Formula  Case  Theory  Remark  Result
the Σ99 (557)[1-10] symmetric tilt grain boundary in rock-salt TiN  -  PBEsol + Landauer transport  the same calculation in r2SCAN missed its lab check on pure metals' clean boundaries  specific resistance (resistance × area) 0.933 fΩ m²; mean electron reflection probability 55.0 %; area-normalized Landauer conductance 0.5897 ×10¹⁵ S/m²
bcc Mo(110) / Zr-terminated CrB-type ZrSi(010) junction  ordered bottom → top, 12:6 lateral supercell, strained ≤1.7%, close-packed directions in parallel  PBEsol + Landauer transport  the same calculation in r2SCAN missed its lab check on sharp joins of pure metals; an idealized interface  specific resistance (resistance × area) 3.84 fΩ m²; mean electron reflectivity seen from the lower Mo 85.7 %; mean electron reflection probability for incidence from the upper ZrSi 44.4 %; area-normalized Landauer conductance 0.1693 ×10¹⁵ S/m²
L12 Al3Sc(111) / 7 atomic planes of N-terminated rock-salt TiN(111) / L12 Al3Sc(111) junction  bottom to top, 1:4:1 surface-cell matching, strain up to 2.3%, close-packed rows parallel, leads aligned  PBEsol + Landauer transport  the same calculation in r2SCAN missed its lab check on sharp joins of pure metals; an idealized interface  specific resistance (resistance × area) 4.39 fΩ m²; mean electron reflection probability 70.5 %; area-normalized Landauer conductance 0.1607 ×10¹⁵ S/m²
hcp Hf (31-44) twin boundary  -  LAK + Landauer transport  the same calculation in r2SCAN missed its lab check  specific resistance (resistance × area) 2.40 fΩ m²; mean electron reflection probability 55.2 %; area-normalized Landauer conductance 0.2306 ×10¹⁵ S/m²
Ni substituting for Al at the asymmetric 52.2° grain boundary (3 -4 0)/(2 -11 10) (Σ75) in CsCl-type NiAl  lowest arrangement found, 3.25 antisite atoms per nm²  r2SCAN + Landauer transport  this method missed its lab check on pure metals' clean boundaries; may depend on the cell's size; may not be converged  specific resistance (resistance × area) 0.750 fΩ m²; R̄ (incident from (3 -4 0) grain) 43.3 %; R̄ (incident from (2 -11 10) grain) 43.9 %; area-normalized Landauer conductance 0.5812 ×10¹⁵ S/m²
hcp Ru(0001) / melt-quenched Ti<sub>3</sub>SiN<sub>4</sub> (thickness ≈ 10 Å) / hcp Ru(0001) trilayer  min. energy over 3 small samples, stack read from bottom to top, orientation relationship: close-packed rows parallel  PBEsol + Landauer transport  the same calculation in r2SCAN missed its lab check on sharp joins of pure metals; a learned potential made the glass  specific resistance (resistance × area) 6.14 fΩ m²; mean electron reflection probability 91.2 %; area-normalized Landauer conductance 0.1485 ×10¹⁵ S/m²
symmetric tilt grain boundary in hcp Os with tilt axis [1-210] and grain boundary plane (10-14)  -  PBEsol + Landauer transport  the same calculation in r2SCAN missed its lab check  specific resistance (resistance × area) 0.796 fΩ m²; mean electron reflection probability 54.3 %; area-normalized Landauer conductance 0.6817 ×10¹⁵ S/m²
fcc Cu(111)–fcc Cu(111) contact with a bcc Mo(110) interlayer 2 monolayers thick  layers named in order from the bottom, domain matching 10:8:10 in surface cells, strain within 1.1%, close-packed rows offset in azimuth by 6° then 6° relative to the preceding layer, one lead twinned relative to the other  PBEsol + Landauer transport  the same calculation in r2SCAN missed its lab check on sharp joins of pure metals; an idealized interface  specific resistance (resistance × area) 0.509 fΩ m²; mean electron reflection probability 36.1 %; area-normalized Landauer conductance 0.7088 ×10¹⁵ S/m²
Σ59 (553)[1-10] symmetric tilt grain boundary in fcc Rh  -  LAK + Landauer transport  the same calculation in r2SCAN missed its lab check  specific resistance (resistance × area) 0.363 fΩ m²; mean electron reflection probability 45.1 %; area-normalized Landauer conductance 1.243 ×10¹⁵ S/m²
the (312) twin boundary in C11b MoSi2  -  r2SCAN + Landauer transport  this method missed its lab check on pure metals' clean boundaries; sensitive to the cell, as the crystal has few channels  specific resistance (resistance × area) 7.36 fΩ m²; mean electron reflection probability 47.0 %; area-normalized Landauer conductance 0.06383 ×10¹⁵ S/m²
fcc Cu(111)/TaN(111)/fcc Cu(111) junction with 11 atomic layers of Ta-terminated rock-salt TaN  lowest layer named first, shared in-plane supercell holding 13:9:13 surface cells, peak strain 1.5%, angle between close-packed rows across the lower interface 14°, across the upper 14°, metal on both sides oriented alike  r2SCAN + Landauer transport  this method missed its lab check on sharp joins of pure metals; an idealized interface; a lower structure may exist  specific resistance (resistance × area) 3.07 fΩ m²; mean electron reflection probability 77.3 %; area-normalized Landauer conductance 0.2521 ×10¹⁵ S/m²
the Ta-terminated rock-salt TaN(111) / hcp Ru(0001) junction  listed from the bottom up, matched at 3:4 surface cells, strained by up to 0.2%, each crystal's close-packed rows turned from the last one's by 30°  LAK + Landauer transport  the same calculation in r2SCAN missed its lab check on sharp joins of pure metals; an idealized interface  specific resistance (resistance × area) 0.928 fΩ m²; average electron backscattering probability at the interface for incidence from the lower TaN 60.9 %; mean electron reflectivity seen from the upper Ru 60.8 %; area-normalized Landauer conductance 0.6554 ×10¹⁵ S/m²